Formula  Symmetry  Case  Theory  Result
Nb4ON3  I4/mmm  -  DFT-r2SCAN  formation energy -1.21 eV per atom
Ni<sub>5</sub>Ge<sub>3</sub>  C2/c, #15  -  DFT-r2SCAN  shear modulus 64 GPa; Young's modulus 173 GPa
HfZr5C4  C2/m  compare: mixture  DFT (LDA)  volume in LDA 14.80 Å³ per atom; formation energy in LDA -0.776 eV per atom
δ-strontium metasilicate  -  interstitial Co  DFT-r2SCAN  binding energy of one added Co atom -3.95 eV; volume that one added Co atom takes up 11.4 Å³; change of the cell's net moment with one Co atom added 1 μB